Calculated properties

wurtzite magnesium selenide (P63mc)
functional: hybrid DFT (HSE06)
electronic contribution to the dielectric constant: 4.25
index of refraction (n): 2.06
optical anisotropy Δn: 0.024
R (below Eg): 0.120
electronic polarizability: 6.46 Å³ per formula unit
measured: MgSe (rock salt, Fm-3m): electronic permittivity 5.9, refractive index 2.44 (at 589 nm)

monocalcium aluminate (P21/c)
functional: hybrid DFT (HSE06)
electronic contribution to the dielectric constant: 2.72
index of refraction (n): 1.65
optical anisotropy Δn: 0.026
R (below Eg): 0.060
electronic polarizability: 7.61 Å³ per formula unit
measured: refractive index 1.643 (at 589 nm), size of the birefringence 0.02 (single crystal, at 589 nm)

BaMgF4 (Cmcm)
functional: hybrid DFT (HSE06)
electronic contribution to the dielectric constant: 2.20
index of refraction (n): 1.48
optical anisotropy Δn: 0.025
R (below Eg): 0.038
electronic polarizability: 5.82 Å³ per formula unit
measured: BaMgF4 (Cmc21): refractive index 1.4436 (single crystal, at 1064.2 nm, least principal value, 298 K)

La2CuFeO6 (P21/c)
functional: r²SCAN+U and HSE06
electronic contribution to the dielectric constant: 8.17
lattice contribution to the permittivity ε_latt: 21.0
index of refraction (n): 2.86
optical anisotropy Δn: 0.065
R (below Eg): 0.232
electronic polarizability: 19.9 Å³ per formula unit

LuSBr (Pmmn)
functional: r²SCAN and r²SCAN+rVV10
electronic contribution to the dielectric constant: 4.44
lattice contribution to the permittivity ε_latt: 5.14
index of refraction (n): 2.11
optical anisotropy Δn: 0.265
R (below Eg): 0.127
electronic polarizability: 10.5 Å³ per formula unit

yttrium disulfide (C2/m)
functional: hybrid DFT (HSE06)
electronic contribution to the dielectric constant: 5.84
index of refraction (n): 2.42
optical anisotropy Δn: 0.340
R (below Eg): 0.172
electronic polarizability: 10.2 Å³ per formula unit

ZrSnS4 (C2/m)
functional: r²SCAN and r²SCAN+rVV10
electronic contribution to the dielectric constant: 7.96
lattice contribution to the permittivity ε_latt: 22.7
index of refraction (n): 2.82
optical anisotropy Δn: 0.823
R (below Eg): 0.227
electronic polarizability: 23.2 Å³ per formula unit

CaB2O2(OH)4 (C2/c)
functional: DFT (r2SCAN)
electronic contribution to the dielectric constant: 2.62
lattice contribution to the permittivity ε_latt: 5.66
index of refraction (n): 1.62
optical anisotropy Δn: 0.024
R (below Eg): 0.056
electronic polarizability: 8.84 Å³ per formula unit
measured: refractive index 1.585 (vimsite, at 589 nm, least principal value)

Cu2MgSiS4 (I-42m)
functional: hybrid DFT (HSE06)
electronic contribution to the dielectric constant: 5.46
index of refraction (n): 2.34
optical anisotropy Δn: 0.065
R (below Eg): 0.161
electronic polarizability: 21.2 Å³ per formula unit

Sm2Co(SO4)2(TeO3)2 (P-1)
functional: r²SCAN+U and HSE06
electronic contribution to the dielectric constant: 3.17
lattice contribution to the permittivity ε_latt: 5.06
index of refraction (n): 1.78
optical anisotropy Δn: 0.105
R (below Eg): 0.079
electronic polarizability: 29.7 Å³ per formula unit

BaZn(CO3)F2 (P63/m)
functional: hybrid DFT (HSE06)
electronic contribution to the dielectric constant: 2.69
index of refraction (n): 1.64
optical anisotropy Δn: 0.099
R (below Eg): 0.059
electronic polarizability: 8.62 Å³ per formula unit

Ba3SrTi4O12 (I4mm)
functional: DFT (r2SCAN)
remark: has imaginary modes
electronic contribution to the dielectric constant: 5.47
index of refraction (n): 2.34
optical anisotropy Δn: 0.131
R (below Eg): 0.161
electronic polarizability: 36.3 Å³ per formula unit
largest ωLO among the polar modes: 768 1/cm

ZnNi2WO6 (R3)
functional: r²SCAN+U and HSE06
electronic contribution to the dielectric constant: 4.75
lattice contribution to the permittivity ε_latt: 14.2
index of refraction (n): 2.18
optical anisotropy Δn: 0.075
R (below Eg): 0.138
electronic polarizability: 14.0 Å³ per formula unit

MgHg2CdS4 (I-42m)
functional: hybrid DFT (HSE06)
electronic contribution to the dielectric constant: 5.72
index of refraction (n): 2.39
optical anisotropy Δn: 0.041
R (below Eg): 0.168
electronic polarizability: 28.7 Å³ per formula unit

La3YO6 (R-3)
functional: hybrid DFT (HSE06)
electronic contribution to the dielectric constant: 3.70
index of refraction (n): 1.92
optical anisotropy Δn: 0.025
R (below Eg): 0.100
electronic polarizability: 19.8 Å³ per formula unit

CaAgGe2O6 (C2/c)
functional: r²SCAN and HSE06
electronic contribution to the dielectric constant: 3.83
index of refraction (n): 1.96
optical anisotropy Δn: 0.280
R (below Eg): 0.105
electronic polarizability: 15.9 Å³ per formula unit
largest ωLO among the polar modes: 875 1/cm

potassium tetrafluorozincate (I4/mmm)
functional: DFT (r2SCAN)
electronic contribution to the dielectric constant: 2.10
lattice contribution to the permittivity ε_latt: 5.15
index of refraction (n): 1.45
optical anisotropy Δn: 0.008
R (below Eg): 0.034
electronic polarizability: 6.84 Å³ per formula unit

Rb2NaTmCl6 (Fm-3m)
functional: r²SCAN and r²SCAN+rVV10
remark: has imaginary modes
electronic contribution to the dielectric constant: 2.59
index of refraction (n): 1.61
optical anisotropy Δn: 0.000
R (below Eg): 0.055
electronic polarizability: 23.7 Å³ per formula unit
largest ωLO among the polar modes: 312 1/cm

ZnIn2Te2Se2 (C2)
functional: r²SCAN and r²SCAN+rVV10
electronic contribution to the dielectric constant: 7.90
lattice contribution to the permittivity ε_latt: 3.22
index of refraction (n): 2.81
optical anisotropy Δn: 0.146
R (below Eg): 0.226
electronic polarizability: 35.2 Å³ per formula unit

beta-potassium chromate
functional: DFT (r2SCAN)
electronic contribution to the dielectric constant: 2.70
lattice contribution to the permittivity ε_latt: 4.45
index of refraction (n): 1.64
optical anisotropy Δn: 0.018
R (below Eg): 0.059
electronic polarizability: 9.97 Å³ per formula unit
measured: refractive index 1.722 (tarapacaite, α, orthorhombic, single crystal, at 589 nm)

tellurium tetrafluoride (P212121)
functional: r²SCAN and r²SCAN+rVV10
electronic contribution to the dielectric constant: 2.70
lattice contribution to the permittivity ε_latt: 8.09
index of refraction (n): 1.64
optical anisotropy Δn: 0.126
R (below Eg): 0.059
electronic polarizability: 6.11 Å³ per formula unit

SrGeOS (Pbcm)
functional: hybrid DFT (HSE06)
electronic contribution to the dielectric constant: 4.48
index of refraction (n): 2.12
optical anisotropy Δn: 0.031
R (below Eg): 0.128
electronic polarizability: 11.2 Å³ per formula unit

BaSrSnO4 (Cmcm)
functional: hybrid DFT (HSE06)
electronic contribution to the dielectric constant: 3.67
index of refraction (n): 1.92
optical anisotropy Δn: 0.028
R (below Eg): 0.099
electronic polarizability: 12.3 Å³ per formula unit

SrAg2SiSe2S2 (C2)
functional: DFT (r2SCAN)
electronic contribution to the dielectric constant: 6.16
lattice contribution to the permittivity ε_latt: 7.30
index of refraction (n): 2.48
optical anisotropy Δn: 0.246
R (below Eg): 0.181
electronic polarizability: 28.5 Å³ per formula unit

VMo2S4 (C2/m)
functional: r²SCAN+U and HSE06
electronic contribution to the dielectric constant: 11.1
lattice contribution to the permittivity ε_latt: 2.09
index of refraction (n): 3.32
optical anisotropy Δn: 0.489
R (below Eg): 0.289
electronic polarizability: 23.4 Å³ per formula unit

SrZrSi2O7 (C2)
functional: DFT (r2SCAN)
electronic contribution to the dielectric constant: 3.19
lattice contribution to the permittivity ε_latt: 8.35
index of refraction (n): 1.79
optical anisotropy Δn: 0.048
R (below Eg): 0.080
electronic polarizability: 14.3 Å³ per formula unit

AgNbTeO6 (P-31c)
functional: DFT (r2SCAN)
remark: has imaginary modes
electronic contribution to the dielectric constant: 4.75
index of refraction (n): 2.18
optical anisotropy Δn: 0.357
R (below Eg): 0.138
electronic polarizability: 16.3 Å³ per formula unit
largest ωLO among the polar modes: 698 1/cm

Ca3Ge(SO4)2(OH)6·3H2O (P63/mmc)
functional: hybrid DFT (HSE06)
electronic contribution to the dielectric constant: 2.47
index of refraction (n): 1.57
optical anisotropy Δn: 0.020
R (below Eg): 0.049
electronic polarizability: 26.5 Å³ per formula unit
measured: Ca3Ge(SO4)2(OH)6(H2O)3 (schaurteite): refractive index 1.569 (at 589 nm)

pentafluorophenylsilver (Cmcm)
functional: r²SCAN and r²SCAN+rVV10
electronic contribution to the dielectric constant: 3.03
lattice contribution to the permittivity ε_latt: 0.53
index of refraction (n): 1.74
optical anisotropy Δn: 0.307
R (below Eg): 0.073
electronic polarizability: 14.5 Å³ per formula unit

CsTiI3 (C2/c)
functional: r²SCAN+U+rVV10 and PBEsol+U
electronic contribution to the dielectric constant: 3.91
lattice contribution to the permittivity ε_latt: 3.46
index of refraction (n): 1.98
optical anisotropy Δn: 0.050
R (below Eg): 0.108
electronic polarizability: 23.4 Å³ per formula unit

KAlAs2O7 (P-1)
functional: DFT (r2SCAN)
electronic contribution to the dielectric constant: 2.78
lattice contribution to the permittivity ε_latt: 7.09
index of refraction (n): 1.67
optical anisotropy Δn: 0.054
R (below Eg): 0.062
electronic polarizability: 13.1 Å³ per formula unit

AuRu2O3F6 (Cm)
functional: hybrid DFT (HSE06)
electronic contribution to the dielectric constant: 6.94
index of refraction (n): 2.63
optical anisotropy Δn: 1.010
R (below Eg): 0.202
electronic polarizability: 27.7 Å³ per formula unit